Calculated properties

PBEsol gives Ru3Ni2Cu [P4mm] (on the lattice of Co3Ni2Cu) an average nearest-neighbor distance of 2.412 angstrom and an average Ru-site bond length (12 nearest neighbors) of 2.481 angstrom.